Calculated properties

Rh (Fm-3m), A step (close-packed, with a square microfacet) on the (111) surface, unreconstructed, one layer high, from the vicinal (557) surface with terraces 13.1 Å wide, for the Rh atom with 10 neighbours within 3.20 Å; DFT (PBEsol); outward displacement from the bulk position normal to the vicinal surface 0.04 Å; average bond length change relative to bulk 0.0 %; occupied d-band center relative to the Fermi level -2.68 eV
Al + Ba system (two neutral atoms in free space), lowest state found, head-on (180° c.m. scattering), c.m. energies; scalar-relativistic CCSD(T) (remark: not checked against measurements; a point of its curve is missing); minimum approach distance at an energy of 3000 eV 0.3712 Å
(0001)-oriented hexagonal La2O3 with a hydroxylated surface carrying 10.0 OH sites per nm², surface O atom (bonded to H and 2 La, and to Hf of the adsorbate; level with the adsorbate-free surface's top heavy atom) beside the adsorbed product of the step O-H* + O-Hf(NMe2)3* → (O)2Hf(NMe2)2* + HNMe2 (earlier: Hf(NMe2)4 binds at O-H and loses NMe2 as HNMe2), surface coverage 0.83 nm⁻²; r2SCAN on r2SCAN+rVV10 geometries (remark: one of several forms of this termination; the surface is metastable, as it has a lower form; the product may have lower forms; a little less sure, as it converged slowly); Bader charge of O with the core hole (hole charge included) -0.84 e
bare amorphous InGaZnO4, surface Ga atom (bonded to 4 O, and to N of the adsorbate; 1.8 Å below the adsorbate-free surface's top heavy atom) beside intact adsorbed Ti(NMe2)4, coverage 0.86 per nm²; r2SCAN ΔSCF on r2SCAN+rVV10 geometries (remark: its lab check passed, but had no case like this; one small patch, and a learned potential made the glass; its calibration, in a metal, may not carry over; at best metastable, as a reacted form is lower); Ga 2p3/2 binding energy (referenced to the vacuum level of the adsorbate-free surface, calibrated to one measured line) 1122.76 eV
near-interfacial V_O in an amorphous Al2O3/InGaZn4O7 bilayer, both layers amorphous, 2.1 Å into the amorphous Al2O3 from interface 2, total charge +1, reaction: H in the O vacancy → the vacancy + H on a nearby anion; HISS (remark: one path at one site in one model; the reactants have a lower arrangement; not checked against measurements); E_a (forward) 1.44 eV; energy difference between final and initial states, E_f − E_i 0.14 eV
solid W(C3H6N2)(CO)5 (C3H6N2 has SMILES [C-]1=[NH+]CCN1), molecular crystal, space group P-1, 2 formula units per primitive cell; r2SCAN-D4//rev-vdW-DF2 (remark: the same calculation in rev-vdW-DF2 missed its lab check on differences between like compounds; melting and decomposition are ignored; this method overstates metal-organics' vapor pressures, on average over tenfold; a very soft mode may overstate the entropy and pressure); decimal logarithm of the saturated vapour pressure in Pa at 25 °C -2.5; decimal logarithm of the saturated vapour pressure in Pa at 75 °C 0.4; decimal logarithm of the saturated vapour pressure in Pa at 125 °C 2.5; decimal logarithm of the saturated vapour pressure in Pa at 175 °C 4.1; T_sub at a vapor pressure of 1 Torr 388 K
amorphous HfO2 with 6.7×10¹⁴ OH/cm², reaction O-H* + HfCl4 → O-HfCl3* + HCl at a full inhibitor layer of acetic acid (bound by AcOH + OH* → C2H3O2* + H2O; 6.7 per nm²), less one molecule per cell,, at a gas pressure of 10 Pa, in a 1.19 nm² simulation cell; transition-state theory on rev-vdW-DF2//r2SCAN+rVV10 (remark: not checked against measurements; from a constrained structure, not a true saddle; one patch of a glass that a learned potential made; with estimated vibrations); Arrhenius parameter E_a for the rate constant from the adsorbed state at 250 °C 1.71 eV; common logarithm of the forward reaction rate coefficient (per second, from the adsorbed state) at 250 °C -3.4; base-10 logarithm of the reactive sticking coefficient, 250 °C -8.3
gas-phase dissociation SiCpCl2 → SiCpCl + Cl; PBE0-D3(BJ)//ωB97X-D3(BJ) (remark: not checked against measurements); ΔE_diss(0 K) 2.62 eV
H3O⁺-promoted acid hydrolysis of the Si-Br bond of the halogen-etched Si model cluster SiH2(SiH3)-Br in water, with 3 extra explicit water molecules and 1 M etchant, via an associative route; ωB97M-V/C-PCM//B3LYP-D4 (remark: this method missed its lab check; probably too high, as the hydronium must stay beside the bond); ΔG(separated reactants → reactant complex) at 25 °C 43.2 kJ/mol; free energy ΔG of the reaction intermediate referenced to infinitely separated reactants (adduct, 25 °C) 57.8 kJ/mol; ΔG‡ of the second TS (Si–Br scission with H transfer, 25 °C) measured from the separated reactants 66.5 kJ/mol; G_rel of the product complex (25 °C, reference: infinitely separated reactants) 64.0 kJ/mol
zircon-type ZrSiO4, point defect Al(Si); DD-RSH-CAM; nearest-neighbour Al–O distance, charge state +1 1.66 Å; Δr(Al) from the lattice site, q = +1 0.42 Å; nearest-neighbour Al–O distance, charge state 0 1.70 Å; Δr(Al) from the lattice site, q = 0 0.19 Å; nearest-neighbour Al–O distance, charge state -1 1.73 Å; Δr(Al) from the lattice site, q = -1 0.00 Å
CH3CH2CC(a) → CH3CHCC(a) + H(a) on CoSi2(110)-Co/Si; rev-vdW-DF2 (remark: not checked against measurements); ΔE_r (each adsorbed species calculated separately) 0.31 eV
Heusler LiNi2Sn; DFT (PBEsol) (remark: not checked against measurements; the lattice has imaginary phonons at 295 K in one or more functionals); ρ₀λ product (constant mean free path approximation) 7.23 ×10⁻¹⁶ Ω m²
hydroxylated (101) surface of α-cristobalite SiO2 with 4.9 single silanol groups nm⁻², etch step (*CH2)(*O)2SiF + CH3F(g) → (*O)2SiF2 + *CH2(CH3) (CH3F breaking the Si-C back bond; CH2 in place of one of the site's O neighbours), 1.63 nm² supercell; RPBE//r2SCAN+rVV10 (remark: r2SCAN+rVV10 missed its lab check on barriers; the product probably lies well above its usual form); activation barrier in the reverse direction 3.41 eV
the reaction SiF3I* → SiF3* + I* on Si-terminated PtSi(011) (axes b < a < c); rev-vdW-DF2; Si-I bond length in the transition state (breaking bond) 2.51 Å; magnitude of the imaginary frequency at the transition state in the rigid-slab approximation 89 cm⁻¹; Bader charge on the adsorbate in the transition state (net) -0.08 e; zero-point vibrational energy correction to the forward reaction barrier -0.02 eV
beta-Si3N4 (P63/m), C on N's site next to Ge on Si's site, charge 0, spin 1/2, on the N site with 3 Si at a mean 1.73 Å, about Cs symmetry, nucleus: Si with 3 N at 1.73 Å and 1 C at 1.80 Å, 1.8 Å from the atom with the most spin, mean of 2 alike; PBEsol on HSE06 geometries; Voronoi spin population of the atom 0.020 electrons
CH3CH2CH2CH2(a) → CH3CH2CH2CH(a) + H(a) on the Ru(10-11) facet; optB88-vdW//rev-vdW-DF2 (remark: not checked against measurements); ΔE_r (each adsorbed species calculated separately) -0.41 eV
hydroxylated wurtzite ZnO(10-10), with 3.0 terminal OH, 3.0 bridging OH and 3.0 H2O per nm²; HSE06 ΔSCF on r2SCAN+rVV10 geometries; interior O 1s BE (depth ≈ 6 Å, vs. E_vac, one-point calibration to experiment) 534.95 eV
Cu substituting for Si at the Σ5 (310)[001] symmetric tilt grain boundary in diamond-cubic Si, substituting for Si 1.9 Å from the boundary plane, charge 0, one solute atom per 0.94 nm²; r2SCAN meta-GGA (remark: not checked against measurements); segregation energy relative to a substitutional site in bulk Si (negative = favorable segregation) -0.65 eV
wurtzite Al0.83Sc0.17N with 12.5% Gd on the cation sublattice, 0 GPa, Al34Sc8Gd6N48 quasirandom supercell, single configuration; DFT-LDA (remark: not checked against measurements); lattice constant a 3.262 Å; c lattice parameter 5.010 Å
Co (P6_3/mmc, hexagonal), cleavage through a sheet of Ga on Co sites in the (0001) plane, Ga coverage 4.78 atoms nm⁻² or 1 per 4 primitive 1×1 cells, no net cell charge, cleavage through a 1.98 Å interlayer gap; RPBE on rescaled PBEsol geometries (remark: not checked against measurements); relaxed work of separation W_sep (both surfaces combined) 3.11 J m-2
amorphous hydrogenated silicon carbide (a-SiC:H) containing 42 at.% hydrogen (Si40C44H60 model), reaction Si-C + H2 → Si-H + H-C of one molecule with one Si-C bond, at one 1.88 Å bond picked as typical, with the attacked Si bonded to 1 H and 3 C, and the leaving C to 2 H and 2 Si at angles of 108°, 111° and 112° to the bond, with the molecule beside it, before it reacts; r2SCAN+rVV10 (remark: the glass is a bond-switching model); distance between the attacked Si and the leaving C 1.88 Å; Si–H attack distance (target atom to the attacking atom of the molecule) 3.18 Å; H(attacking)–H(transferred) distance 0.74 Å; d(C_leaving–H_transferred) 3.14 Å
tetragonal ZrO2, point defect Ba(Zr); HSE06 hybrid DFT; nearest-neighbour Ba–O distance, charge state 0 2.45 Å; Δr(Ba) from the lattice site, q = 0 0.24 Å; nearest-neighbour Ba–O distance, charge state -2 2.46 Å; Δr(Ba) from the lattice site, q = -2 0.01 Å
BN (P63mc), I2 stacking fault on (0001), repeated every 50 Å; TASK on r2SCAN geometries (remark: not checked against measurements); computed bandgap narrowing 0.029 eV; VBM shift relative to the perfect crystal 0.003 eV; ΔE_c relative to the perfect crystal (positive = higher in energy) -0.026 eV
cubic diamond (C), (C(i) + H(i)) complex, charge 0, spin 1/2, about Cs symmetry, nucleus: C with 4 C at 1.42 to 1.61 Å, 1.42 Å from the atom with the most spin; DD-PBE0 on HSE06 geometries; A_iso(¹³C) -24.4 MHz; ¹³C anisotropic hyperfine parameter b (A∥ = a + 2b) -1.44 MHz; Voronoi spin population of the atom -0.001 electrons